| Compound | Case | Method | Interfacial segregation energy relative to bulk GaAs [eV] | Interfacial segregation energy relative to bulk Al0.25Ga0.75As [eV] |
|---|---|---|---|---|
| Mg_Al or Mg_Ga at the Al0.25Ga0.75As/GaAs(001) interface | impurity sheet density 0.78×10¹⁴ cm⁻² | r2SCAN | 0.00 | -0.03 |